rev-vdW-DF2 predicts that Al1 B2 N2 P1 (I-4m2) (under uniaxial strain of -3.6% in the [100] direction) has a direction-averaged hole mass m_h (harmonic mean) of 0.366 m_0, a strain-induced change in total energy of 17.31 meV atom⁻¹ and a uniaxial normal stress (compression negative) of -16.70 GPa.